Calculated properties

Task: estimate the harmonic transition-state theory on rev-vdW-DF2 result for the reaction Ir(EtCp)(chd)* + O* → Ir(cyclo[CH2CHCHCHCHCH])(EtCp)* + OH* on Ir(111) precovered with 7.4 O per nm² (1.61 nm² cell, chd: 1,3-cyclohexadiene) (remark: this method missed its lab check on clean surfaces' barriers; includes a transfer of charge that depends on the cell, and is probably overstated; an adsorbed state may be short-lived; the barrier may be too high, as the path starts above the reactants' lowest state; may be too fast, as any rise to the separated fragments isn't counted).
Answer: log₁₀(k1/s⁻¹), forward step, per site with θ = 1 for each adsorbed reactant, T = 200 °C 4.1, log₁₀(k1/s⁻¹), forward step, per site with θ = 1 for each adsorbed reactant, T = 300 °C 5.6 and log₁₀(k1/s⁻¹), forward step, per site with θ = 1 for each adsorbed reactant, T = 400 °C 6.7

Q: What does binary-encounter-Bethe (BEB) theory on Hartree-Fock orbitals with an ωB97M-V threshold give for gaseous Zr(NH2)2 (name: diamidozirconium) (remark: not checked against measurements; its ionization threshold is unsure; Hartree-Fock's electronic state may differ from DFT's; a ground state's spin is unsure; spin-contaminated)?
A: The 50 eV total electron ionisation (EI) cross-section is 10.6 Å², the 70 eV total electron ionisation (EI) cross-section is 10.9 Å², the 100 eV total electron ionisation (EI) cross-section is 10.4 Å², the 200 eV total electron ionisation (EI) cross-section is 8.07 Å², the 500 eV total electron ionisation (EI) cross-section is 4.69 Å² and the 1000 eV total electron ionisation (EI) cross-section is 2.84 Å².

Task: estimate the r2SCAN result for a substitutional Ti impurity at the Hf site in ferroelectric orthorhombic hafnia (spin magnetic moments of 1 and 2 μB in charge states -1 and -2, respectively) (remark: such energies were too low in their lab check).
Answer: optical ionization energy (vertical) for electron detrapping from charge -2 1.37 eV and Eem^vert (h⁺ capture, initial q = -2) 3.56 eV

Task: estimate the r2SCAN result for the [1-10] Σ3 asymmetric tilt GB of face-centered cubic Al, boundary plane (33-1)/(1 1 13) (remark: this method missed its lab check; a lower structure may exist).
Answer: grain boundary formation energy 0.44 J/m² and interface excess volume per area 0.27 Å

Q: What does HSE06 on r²SCAN geometries give for a Zn atom (neighbours O at 1.96, 1.97, 1.97 and 2.38 Å; nearest metal In at 3.04 Å; 2.77 Å from the defect) at an O vacancy (charge +2; the missing O was bonded to 1 Ga and 2 Zn; nearest metals Zn at 2.2 Å, Ga at 2.5 Å, Zn at 2.8 Å, Ga at 3.1 Å and Ga at 3.5 Å) in amorphous InGaZnO4 (remark: such values missed their lab check; a learned potential made the glass)?
A: The ⁶⁷Zn quadrupolar coupling constant C_Q is 45.4 MHz and the asymmetry ηQ of the quadrupole coupling tensor is 0.33.

Q: What does rev-vdW-DF2//r²SCAN+rVV10 give for the reaction [CH3O3S]* + HfCp(NMe2)3 → NMe2* + [CH3O3S]Hf(C5H5)(NMe2)2 (HfCp(NMe2)3 = (cyclopentadienyl)tris(dimethylamido)hafnium) at a full inhibitor layer of methanesulfonic acid (bound by MeSO3H + NH2* → CH3SO3* + NH3; 3.4 per nm²) on amorphous Si3N4 with 4.3 NH2 and 4.3 NH per nm² (1.16 nm² cell) (remark: not checked against measurements; from a constrained structure, not a true saddle; its edge-sharing tetrahedra may be unusually reactive; one patch of a glass that a learned potential made; the slab has a lower form)?
A: The apparent barrier (transition state vs. separated reactants) is 3.55 eV and the activation barrier from the adsorbed state is 4.27 eV.

Task: estimate the PBEsol on HSE06 geometries result for a vacancy–B defect pair (V_C–B_C) in diamond (carbon) (net charge 0, electron spin 1/2, roughly Cs local symmetry) (remark: may be spin-contaminated).
Answer: total boron spin population -0.01 electrons and total carbon spin population 1.00 electrons

Task: estimate the harmonic transition-state theory on r²SCAN+rVV10//rev-vdW-DF2 result for the H2O + F → HF + OH reaction with all species adsorbed on Cu(111) (remark: the same calculation in rev-vdW-DF2 missed its lab check on barriers).
Answer: 300 °C reverse rate constant per site at unit coverages, log10(k/s⁻¹) 12.5

Task: estimate the scalar-relativistic MP2 result for a pair of neutral Cr and Lu atoms in vacuum (state: lowest found, energy reference: free atoms) (remark: not checked against measurements; far from CCSD(T), as second order isn't enough).
Answer: interatomic potential energy U(r) at r = 1.2 Å 39.28 eV, interatomic potential energy U(r) at r = 1.3 Å 22.22 eV and interatomic potential energy U(r) at r = 1.5 Å 6.134 eV

Q: What does r²SCAN+rVV10 give for RuCp2 adsorbed on Si(100)-(2×1), with one H on each dimer atom (coverage 0.85 per nm², intact) (remark: not checked against measurements)?
A: The adsorption energy, negative when adsorption is favourable is -0.53 eV.

Task: estimate the transition-state theory on r²SCAN+rVV10 result for a lone Mo adatom on an Pt-doped Mo(110) surface (1/4 of top-layer sites substituted) (remark: not checked against measurements; the added element's arrangement is assumed).
Answer: single-path hopping rate in the most favorable direction at 25 °C 8.1e-05 s⁻¹, single-path hopping rate in the most favorable direction at 100 °C 0.17 s⁻¹, single-path hopping rate in the most favorable direction at 250 °C 990 s⁻¹ and single-path hopping rate in the most favorable direction at 400 °C 120000 s⁻¹

Q: What does HSE06 give for a substitutional Cu impurity at the In site in bixbyite indium(III) oxide (space group Ia-3, cubic) (In site with 6 O ligands, mean bond length 2.18 Å, net spin moment 2 μB when the charge is 0 and 1 μB when it is -1, metastable geometry at charge -1) (remark: the host also self-traps holes; such barriers missed their lab check, and real ones can be far lower)?
A: The activation barrier for capture of a hole at charge -1, Marcus model is 0.17 eV.

Q: What does r²SCAN+rVV10 give for one NH3 molecule in organosilicate glass (SiCOH) with two methyl groups to three Si (modelled as Si27C18O45H54) (at one cell's bottleneck, centred 1.89 Å from the nearest atom of the undisturbed glass, closest contact H to H 1.87 Å, at the transition state) (remark: the glass is a bond-switching model; a lower path may be missing)?
A: The 7th highest harmonic frequency of the guest (host atoms fixed) is 430 cm^-1, the 8th highest harmonic frequency of the guest (host atoms fixed) is 320 cm^-1, the 9th highest harmonic frequency of the guest (host atoms fixed) is 260 cm^-1, the 10th highest harmonic frequency of the guest (host atoms fixed) is 220 cm^-1 and the 11th highest harmonic frequency of the guest (host atoms fixed) is 180 cm^-1.

Task: estimate the r²SCAN on PBEsol geometries result for oxygen atoms inserted at random interstitial positions in orthorhombic IrSi (iridium monosilicide) (space group Pnma, orthorhombic) (N_defects/N_sites = 6.0/100).
Answer: density of states at the Fermi level 0.28 states/(eV atom)

Task: estimate the LDA result for TiO2 (anatase, 16 f.u.) with Ti partially replaced by 1 Mg and 2 Ta (space group P-4m2, lowest-energy configuration sampled, fully relaxed at zero pressure, a ≤ b in the parent anatase frame) (remark: the same calculation in PBEsol on the r2SCAN+rVV10 structure missed its lab check).
Answer: optical dielectric constant ε_opt (E ∥ a) 6.41, ε∞ along b 6.41 and cc component of the high-frequency dielectric tensor ε∞ 5.80

Task: estimate the RPBE//r²SCAN+rVV10 result for isopropoxodimethylaluminium adsorbed on clean TiN (100) facet (1.16 nm² surface unit cell) (remark: not checked against measurements).
Answer: molecular E_ads, negative for exothermic adsorption -0.72 eV